{"compound": "aqueous cleavage of the Si-N bond of SiCl(OH)2-NHSiH3 (a cluster model of nitride with leftover Cl) by F⁻", "system": "extra explicit waters: 3, etchant: 1 M, mechanism: associative", "method": "r2SCAN-D4/SMD//B3LYP-D4", "remark": "this method missed its lab check; ωB97M-V's Si-N barriers are far below those from measured etch rates", "Gibbs energy of activation at 25 °C taken as the largest increase from the reactants or any preceding minimum [kJ/mol]": 62.8, "log10 of the reaction rate per bond in 1/s from the Eyring equation at 25 °C with 1 M etchant": 1.8}